Simulation summary

1. CrMo (Fd-3m): r2SCAN bulk modulus 268 GPa
2. RuPtAgAl (F-43m): PBEsol bulk modulus 206 GPa
3. Sr5SSe4 (I4/mmm): PBEsol bulk modulus 47 GPa
4. FeZn3Te4 (P-42m): r2SCAN bulk modulus 49 GPa
5. Lu2C3N6 (C2/m): PBEsol bulk modulus 116 GPa
6. W2TaMo3 (P2/m): SevenNet-0 (machine-learned potential) bulk modulus 258 GPa
7. KMg4P3 (R-3m): PBEsol bulk modulus 42 GPa
8. Ra3CaO4 (Cmmm): PET-MAD-S 1.6+D3(BJ) (machine-learned potential) bulk modulus 73 GPa
9. Be2PbS3 (P-3m1): PBEsol bulk modulus 90 GPa
10. CdMg3O4 (R-3m): PBEsol bulk modulus 152 GPa
11. ZrGa2Ge (I4/mmm): PBEsol bulk modulus 107 GPa
12. HfRu2Si2 (I4/mmm): HSE06 bulk modulus 216 GPa
13. SrCaZnBiAs (Cmc2_1): PBEsol bulk modulus 43 GPa
14. In2Ga3AlN6 (P3m1): PBEsol bulk modulus 167 GPa
15. MoIr2Si2 (P-3m1): HSE06 bulk modulus 242 GPa
16. RbScSe2 (P-3m1): PET-OMAD-S (machine-learned potential) bulk modulus 41 GPa